Calculated properties

| compound | symmetry | lab value | theory | remark | formation energy [eV per atom] |
|---|---|---|---|---|---|
| calcium tungstate | I4_1/a, No. 88 | formation enthalpy = -387 kcal/mol (298 K) | DFT (LDA) | - | -2.96 |
| HgGeF6 | R-3, No. 148 | - | AM05 | - | -2.22 |
| Hf3WC4 | Pm-3m, No. 221 | - | DFT-PBEsol | - | -0.73 |
| MgZn3O4 | P-4m2, No. 115 | - | DFT-r2SCAN | - | -1.97 |
| YScInN3 | P3m1 | - | DFT-PBEsol | - | -1.25 |
| BaAg2AlSn | Imm2, No. 44 | - | DFT-r2SCAN | - | -0.33 |
| RbCsAg2Au2P2 | C2 | - | TM | - | -0.13 |
| SrIBr | Pnma | - | DFT-r2SCAN | - | -2.34 |
| Ba4Te3S | Pm-3m | - | DFT-r2SCAN | - | -2.14 |
| InAl2GaSb4 | I-4 | - | DFT-PBEsol | - | -0.10 |
| SrRhGe3 | I4mm, No. 107 | - | AM05 | - | -0.61 |
| Li2ZnPbO4 | I-42m | - | WC | doubtful: it includes the strain energy of another functional's geometry | -1.44 |
| BaSrPd2Ga2Sn4 | Amm2, No. 38 | - | DFT-PBEsol | - | -0.66 |
| Zr4Fe2Ni2Bi3Sb | C2, No. 5 | - | DFT-HSE06 | - | -0.36 |
| Rb2PdF5 | P4/mmm | - | rev-vdW-DF2 | - | -2.20 |
| HfSe2IBr | C2, No. 5 | - | r2SCAN+D3(BJ)-ATM | - | -1.22 |
| SnSi3CGe3 | Pm, No. 6 | - | DFT-PBEsol | - | 0.32 |
| Na2CuAsTe4 | I-42m | - | MACE-MPA-0 (machine-learned potential) | - | -0.26 |
| AlIrF6 | R-3 | - | DFT (LDA) | - | -2.59 |
| zinc orthovanadate | P-1, No. 2 | - | DFT-PBEsol | - | -1.95 |
| Cd2Zn3Se3Te2 | R3m | - | rSCAN | doubtful: it includes the strain energy of another functional's geometry | -0.65 |
| TaNiB4 | Cmmm, No. 65 | - | DFT-HSE06 | doubtful: it includes the strain energy of another functional's geometry | -0.29 |
| SrAgNiZn | R3m, No. 160 | - | DFT-HSE06 | doubtful: it includes the strain energy of another functional's geometry | -0.07 |
| Be2Hg5Te7 | R3m, No. 160 | - | PET-OMat-S (machine-learned potential) | - | -0.14 |